r2SCAN+rVV10 run on ZnTiN2 [Pna21], (110) surface (remark: may be polar) finished: surface energy γ = 2.04 J/m2
DFT-r2SCAN run on AuErMg(112̄1) slab [P6̄2m] finished: surface energy γ = 1.12 J/m2